DFT results

Formula & Case & Theory & Remark & Al–H bond length [Å] & Minimum bond distance r_min(Al–C) [Å] & Distance from Al to its farthest bonded C neighbor [Å] & Al–O(surf) bond length [Å] & Height above the topmost non-hydrogen atom of the adsorbate-free surface [Å] \\
\hline
α-cristobalite SiO2(101) with 2.4 OSiMe3 and 2.4 OH per nm² & Al atom (bonded to H and 2 C, and to O of the surface) of intact adsorbed AlHMe2, coverage 0.61 per nm² & r2SCAN+rVV10 & one of several forms of this termination & 1.61 & 1.97 & 1.98 & 1.99 & -1.8 \\